First-principles data

Formula, Case, Theory, Remark, Core-level C 1s binding-energy shift (relative to C bonded to 3 C and Hf in gaseous Hf(MeCp)2Me(OMe)) [eV], Initial-state part of the C 1s shift (relative to C bonded to 3 C and Hf in gaseous Hf(MeCp)2Me(OMe)) [eV], Final-state (screening) part of the C 1s shift (relative to C bonded to 3 C and Hf in gaseous Hf(MeCp)2Me(OMe)) [eV]
α-cristobalite SiO2(101) with 4.9 single silanols per nm², "C atom (in C13H17HfO4; bonded to O and 3 C) of the adsorbed product of the step O-Hf(MeCp)2(OMe)* + O3 → O-Hf(MeCp)(OMe)(MeCpO3)* (earlier: Hf(MeCp)2Me(OMe) binds at O-H and loses Me as CH4), coverage 0.61 per nm²", r²SCAN ΔSCF on r²SCAN+rVV10 geometries, not checked against measurements; the product may have lower forms, 2.13, 2.35, -0.22